Calculated properties

Within DFT-r2SCAN, trigonal Y2Pt6B (yttrium platinum boride) (P-3m1) is found to have an Y 4d PDOS at EF (states/eV/Y atom) of 0.14, a Pt 5d PDOS at EF (states/eV/Pt atom) of 0.099 and a B 2p PDOS at EF (states/eV/B atom) of 0.14. Within DFT-r2SCAN, cubic Sc-Ru-Rh-Ga compound ScRuRhGa (F-43m) is found to have a Sc 3d PDOS at EF (states/eV/Sc atom) of 0.44, a Ru 4d PDOS at EF (states/eV/Ru atom) of 0.92, a Rh 4d PDOS at EF (states/eV/Rh atom) of 0.38, a Ga 4s PDOS at EF (states/eV/Ga atom) of 0.12 and a Ga 4p PDOS at EF (states/eV/Ga atom) of 0.41. monoclinic La-Pd-Ga compound La2PdGa2 (C2/m) was studied in DFT-r2SCAN, where its La 5d PDOS at EF (states/eV/La atom) equals 0.48, its La 4f PDOS at EF (states/eV/La atom) equals 0.061, its Pd 4d PDOS at EF (states/eV/Pd atom) equals 0.089, its Ga 4s PDOS at EF (states/eV/Ga atom) equals 0.016 and its Ga 4p PDOS at EF (states/eV/Ga atom) equals 0.20. Within DFT-r2SCAN, tetragonal Hf-Nb-Sn compound HfNbSn (P4/nmm) is found to have a Hf 5d PDOS at EF (states/eV/Hf atom) of 0.54, a Nb 4d PDOS at EF (states/eV/Nb atom) of 0.61, a Sn 5s PDOS at EF (states/eV/Sn atom) of 0.005 and a Sn 5p PDOS at EF (states/eV/Sn atom) of 0.083.